Calculated properties

Task: estimate the HISS+SOC result for the (100) surface of copper indium telluride CuInTe₂ (space group No. 31) (11.0 Å film) (remark: doubtful: it includes the strain energy of another functional's geometry).
Answer: surface energy 0.29 J m⁻²

Q: What does PET-MAD-S 1.6 (machine-learned potential) give for the (100) surface of NaCsPo (space group No. 129) (13.4 Å film)?
A: The surface energy is 0.32 J m⁻².

Task: estimate the r2SCAN meta-GGA result for the (110) surface of TiPdCuIn (space group F-43m) (4.4 Å film).
Answer: surface energy 1.45 J m⁻²

Task: estimate the r²SCAN+D3(BJ)-ATM result for the (100) surface of Ca-Zn-In compound Ca₄Zn₃In (space group No. 139) (7.8 Å film).
Answer: surface energy 0.88 J m⁻²

Q: What does r²SCAN+SOC give for the (010) surface of hafnium phosphide Hf₃P (space group No. 63) (10.2 Å film) (remark: doubtful: it includes the strain energy of another functional's geometry)?
A: The surface energy is 2.04 J m⁻².

Task: estimate the r²SCAN+D3(BJ) result for the (112̄0) surface of magnesium yttrium copper phosphide MgYCuP₂ (space group No. 156) (16.0 Å film).
Answer: surface energy 1.38 J m⁻²

Task: estimate the MACE-MPA-0 (machine-learned potential) result for the (112̄0) surface of CdPb₂Se₂Te (space group No. 164) (8.6 Å film).
Answer: surface energy 0.13 J m⁻²

Q: What does DFT (PBEsol) give for the (010) surface of Sc₆SbSe₅ (space group No. 12) (17.4 Å film)?
A: The surface energy is 0.96 J m⁻².

Task: estimate the r2SCAN meta-GGA result for the (010) surface of potassium gold silver oxide K₂AuAgO₄ (space group No. 38) (4.3 Å film).
Answer: surface energy 0.20 J m⁻²

Task: estimate the HSE06 hybrid DFT result for the (110) surface of Sc-Au compound ScAu (space group No. 221) (19.0 Å film) (remark: doubtful: it includes the strain energy of another functional's geometry).
Answer: surface energy 1.20 J m⁻²

Task: estimate the DFT (PBEsol) result for the (112̄0) surface of La-Pd-Ga-Al compound LaPdGaAl (space group No. 160) (6.4 Å film).
Answer: surface energy 1.34 J m⁻²

Task: estimate the r²SCAN+D3(BJ) result for the (100) surface of barium magnesium bismuth hydride BaMgBiH (space group No. 129) (7.1 Å film).
Answer: surface energy 0.77 J m⁻²

Q: What does DFT (PBEsol) give for the (110) surface of MgRh2Si (space group Fm-3m) (6.3 Å film)?
A: The surface energy is 1.59 J m⁻².

Q: What does HSE06 hybrid DFT give for the (110) surface of barium arsenide Ba₂As (space group No. 225) (8.2 Å film) (remark: doubtful: it includes the strain energy of another functional's geometry)?
A: The surface energy is 0.48 J m⁻².

Task: estimate the HSE06 hybrid DFT result for the (11-20) surface of CaSb (space group R3m) (9.7 Å film) (remark: doubtful: it includes the strain energy of another functional's geometry).
Answer: surface energy 0.71 J m⁻²

Task: estimate the r2SCAN meta-GGA result for the (100) surface of NiS2 (space group Pnnm) (18.1 Å film).
Answer: surface energy 0.63 J m⁻²

Task: estimate the PET-OMAD-S (machine-learned potential) result for the (112̄0) surface of Mg-La-Pd-In compound MgLaPd₄In₂ (space group No. 166) (9.1 Å film).
Answer: surface energy 1.05 J m⁻²

Task: estimate the DFT (PBEsol) result for the (11-20) surface of Ta3AsP2 (space group P-6m2) (5.0 Å film).
Answer: surface energy 2.44 J m⁻²

Q: What does r2SCAN meta-GGA give for the (101̄0) surface of Pd-Cu compound PdCu (space group No. 166) (9.3 Å film)?
A: The surface energy is 1.76 J m⁻².

Task: estimate the HSE06 hybrid DFT result for the (100) surface of Ag-Al compound Ag₈Al (space group No. 139) (8.5 Å film) (remark: doubtful: it includes the strain energy of another functional's geometry).
Answer: surface energy 0.94 J m⁻²

Q: What does HSE06 hybrid DFT give for the (100) surface of Ir-Cu compound IrCu₈ (space group No. 139) (7.6 Å film) (remark: doubtful: it includes the strain energy of another functional's geometry)?
A: The surface energy is 1.51 J m⁻².

Q: What does DFT (PBEsol) give for the (001) surface of indium arsenide InAs (space group No. 136) (4.3 Å film)?
A: The surface energy is 0.46 J m⁻².
As measured, InAs (F-43m) has a surface energy of 0.43 J/m² (single crystal, (110) face, indentation).

Task: estimate the DFT (PBEsol) result for the (100) surface of CSi₇ (space group No. 12) (7.5 Å film).
Answer: surface energy 0.07 J m⁻²

Q: What does r2SCAN meta-GGA give for the (001) surface of Nb-Au compound Nb₄Au (space group No. 12) (5.4 Å film)?
A: The surface energy is 2.07 J m⁻².